DFT results

| Compound | Symmetry | Method | Remark | Formation energy per atom [eV atom⁻¹] |
|---|---|---|---|---|
| LaYTi2O6 | P4/mmm | MACE-MPA-0 (machine-learned potential) | - | -3.24 |
| monoclinic Pt<sub>2</sub>PdNiSi<sub>4</sub> (platinum palladium nickel silicide) | No. 6 | LAK | doubtful: it includes the strain energy of another functional's geometry | -0.46 |
| Ag4InBi | F-43m | HSE06 | - | 0.01 |
| Na2YBiTe4 | P2/m | HSE06 | - | -1.08 |
| monoclinic Hf<sub>2</sub>IrPdSi<sub>2</sub> (hafnium iridium palladium silicide) | No. 14 | PBEsol | - | -1.07 |
| monoclinic WPt<sub>3</sub>S<sub>8</sub> (tungsten platinum sulfide) | No. 12 | MACE-MPA-0 (machine-learned potential) | doubtful: it includes the strain energy of another functional's geometry | -0.30 |
| cubic RaSrCaFeO<sub>6</sub> | No. 216 | PBEsol | - | -2.18 |
| YSc2AlN4 | Cm | RPA@r2SCAN | - | -1.74 |